monoclinic ScBiO$_{4}$ [C2/c, #15], keeping the YBiO$_{4}$ lattice
functional: r²SCAN
nearest-neighbor distance averaged over all atoms: 2.124 Å
⟨d⟩ from the Sc site to its 8 NNs: 2.385 Å

hexagonal CuInSn [P6$_{3}$mc, #186], keeping the AuInSn lattice
functional: r²SCAN
nearest-neighbor distance averaged over all atoms: 2.726 Å
⟨d⟩ from the Cu site to its 7 NNs: 2.802 Å

α-tin selenide, sheared by +6.75% between the [010] and [100] axes
functional: r2SCAN+rVV10
nearest-neighbor distance averaged over all atoms: 2.748 Å
minimum first-shell distance around Se: 2.748 Å
maximum first-shell Se–neighbour separation r$_{max}$: 2.776 Å

K4H2ClBr [P2/m], +3% biaxial strain in the (001) plane, other dimensions held
functional: HSE
nearest-neighbor distance averaged over all atoms: 3.073 Å
minimum first-shell distance around K: 3.010 Å
maximum first-shell K–neighbour separation r$_{max}$: 3.263 Å

triclinic ZnTaVO$_{6}$ [P1, #1], (001)-plane biaxial strain: +3%, cell clamped out of plane
functional: GGA-PBEsol
nearest-neighbor distance averaged over all atoms: 1.799 Å
minimum first-shell distance around Zn: 1.902 Å
maximum first-shell Zn–neighbour separation r$_{max}$: 2.009 Å

Mg5Y [Cmmm], +3.6% shear strain between [001] and [100]
functional: r²SCAN
nearest-neighbor distance averaged over all atoms: 3.138 Å
minimum first-shell distance around Mg: 3.015 Å
maximum first-shell Mg–neighbour separation r$_{max}$: 3.380 Å

HfGe2 [Cmcm], -4.5% biaxial strain in the (010) plane, other dimensions held
functional: r²SCAN
nearest-neighbor distance averaged over all atoms: 2.564 Å
minimum first-shell distance around Ge: 2.495 Å
maximum first-shell Ge–neighbour separation r$_{max}$: 2.801 Å

tetragonal Ge$_{2}$Si [I4$_{1}$/amd, #141], (110)-plane biaxial strain: +2%, cell clamped out of plane
functional: r²SCAN
nearest-neighbor distance averaged over all atoms: 2.436 Å
minimum first-shell distance around Si: 2.436 Å
maximum first-shell Si–neighbour separation r$_{max}$: 2.436 Å

tetragonal RbAgC$_{2}$ [P4/mmm, #123], keeping the KAgC$_{2}$ lattice
functional: r²SCAN
nearest-neighbor distance averaged over all atoms: 1.894 Å
⟨d⟩ from the Rb site to its 8 NNs: 3.070 Å

Sc3AlO [Pm-3m], on the lattice of Sc3GaO
functional: r²SCAN
nearest-neighbor distance averaged over all atoms: 2.348 Å
⟨d⟩ from the Al site to its 12 NNs: 3.066 Å

tetragonal lanthanum tantalate [I4$_{1}$/a, #88], (001)-plane biaxial strain: +3.6%, cell clamped out of plane
functional: HSE
nearest-neighbor distance averaged over all atoms: 1.983 Å
minimum first-shell distance around Ta: 1.875 Å
maximum first-shell Ta–neighbour separation r$_{max}$: 1.875 Å

cubic SrCaGe [F-43m, #216], keeping the SrCaSi lattice
functional: r²SCAN
nearest-neighbor distance averaged over all atoms: 3.208 Å
⟨d⟩ from the Ge site to its 8 NNs: 3.208 Å

TiTaPd2Si2 [Amm2], on the lattice of TiTaNi2Si2
functional: r²SCAN
nearest-neighbor distance averaged over all atoms: 2.510 Å
average distance from the Pd site to the atoms in its nearest-neighbour shell: 2.617 Å

YZrTi2P2 [I4mm], on the lattice of ScZrTi2P2
functional: GGA-PBEsol
nearest-neighbor distance averaged over all atoms: 2.608 Å
⟨d⟩ from the Y site to its 5 NNs: 2.717 Å

orthorhombic CdZn$_{5}$O$_{6}$ [C222, #21], keeping the MgZn$_{5}$O$_{6}$ lattice
functional: r²SCAN
nearest-neighbor distance averaged over all atoms: 1.956 Å
⟨d⟩ from the Cd site to its 4 NNs: 2.139 Å

rhombohedral zirconium ditelluride [R-3m, #166], [11-20] axis strained by +2.4%, remaining dimensions unchanged
functional: r2SCAN+D3(BJ)
nearest-neighbor distance averaged over all atoms: 2.904 Å
minimum first-shell distance around Te: 2.904 Å
maximum first-shell Te–neighbour separation r$_{max}$: 2.919 Å

1T-platinum ditelluride, sheared by +0.75% between the [1-100] and [11-20] axes
functional: r²SCAN
nearest-neighbor distance averaged over all atoms: 2.703 Å
minimum first-shell distance around Pt: 2.703 Å
maximum first-shell Pt–neighbour separation r$_{max}$: 2.710 Å

monoclinic Sr$_{2}$CaPd$_{3}$Si$_{6}$ [C2/m, #12], keeping the Sr$_{2}$CaNi$_{3}$Si$_{6}$ lattice
functional: r²SCAN
nearest-neighbor distance averaged over all atoms: 2.534 Å
⟨d⟩ from the Pd site to its 6 NNs: 2.374 Å

tetragonal BaSrTa$_{2}$O$_{6}$ [P4/mmm, #123], sheared by +3.6% between the [001] and [110] axes
functional: r²SCAN
nearest-neighbor distance averaged over all atoms: 2.185 Å
minimum first-shell distance around Ba: 2.872 Å
maximum first-shell Ba–neighbour separation r$_{max}$: 2.943 Å

tetragonal AgHg$_{2}$GaTe$_{4}$ [I-42m, #121], (001)-plane biaxial strain: +2.4%, cell clamped out of plane
functional: r²SCAN
nearest-neighbor distance averaged over all atoms: 2.754 Å
minimum first-shell distance around Te: 2.681 Å
maximum first-shell Te–neighbour separation r$_{max}$: 2.885 Å

tetragonal In$_{2}$GaP$_{3}$ [I-4m2, #119], (001)-plane biaxial strain: -2.25%, cell clamped out of plane
functional: r²SCAN
nearest-neighbor distance averaged over all atoms: 2.431 Å
minimum first-shell distance around Ga: 2.364 Å
maximum first-shell Ga–neighbour separation r$_{max}$: 2.364 Å

cubic Ge$_{5}$SiN$_{8}$ [F-43m, #216], (111)-plane biaxial strain: +1.5%, cell clamped out of plane
functional: r²SCAN
nearest-neighbor distance averaged over all atoms: 1.898 Å
minimum first-shell distance around N: 1.817 Å
maximum first-shell N–neighbour separation r$_{max}$: 2.026 Å

orthorhombic HfTaAl$_{2}$ [Cmmm, #65], keeping the TiTaAl$_{2}$ lattice
functional: r²SCAN
nearest-neighbor distance averaged over all atoms: 2.813 Å
⟨d⟩ from the Hf site to its 12 NNs: 2.845 Å

rhombohedral titanium(IV) nitride [R-3m, #166], keeping the Zr$_{3}$N$_{4}$ lattice
functional: r²SCAN
nearest-neighbor distance averaged over all atoms: 2.129 Å
average distance from the Ti site to the atoms in its nearest-neighbour shell: 2.146 Å